Simulation summary

ωB97X-D3(BJ) gives gaseous SiF3(hmds)⁻ (doublet, anion of: (bis(trimethylsilyl)amino)trifluorosilane) (remark: the ion is at best metastable) a largest F-Si-N angle (at the central atom) of 104 degrees.